Computed values

Formula	Case	Method	Remark	Segregation energy from its most stable site in bulk Cu (negative if bound) (most stable site) [eV]
Mg at the Σ3(112)[11̄0] symmetric tilt GB in fcc Cu	solute coverage 1.6 atoms/nm²	RPBE	the same calculation in r2SCAN missed its lab check	-0.29